First-principles data

## Pd3Ti (I4/mmm)
WC results
density of states within about 0.4 eV of the Fermi level: 0.663 states/eV per atom

## Hf2PbSrO6 (Imm2)
PBEsol results
volume: 13.6 Å³ per atom

## Ge2Si (I41/amd), +1% equibiaxial strain in (110)
PET-MAD-S 1.6 (machine-learned potential) results
volume: 22.1 Å³ per atom

## Cu2LaGe2 (I4/mmm)
rMS-RPBEl results
density of states within about 0.2 eV of the Fermi level: 0.280 states/eV per atom